amorphous InGaZnO₄ quenched at 270 K/ps, In atom (with a share of the trapped electrons; neighbours O at 2.07, 2.19, 2.19, 2.23 and 2.41 Å; nearest metal In at 2.84 Å; 3.82 Å from the defect) at an O vacancy holding one H (charge -1; as H on metal; the missing O was bonded to 2 In and 1 Zn; nearest metals In at 1.9 Å, In at 2.0 Å, In at 2.6 Å, Ga at 3.2 Å and Ga at 3.3 Å) / r2SCAN ΔSCF (remark: not checked against measurements; a learned potential made the glass; metals trap two of the electrons, and in HSE06 such forms are almost never as stable as charge +1; includes a lasting rearrangement of the glass; without the cell's charged background, about 0.2 eV higher per unit of positive charge) / ΔBE(In 3d) relative to the In mean in the defect-free film: -0.53 eV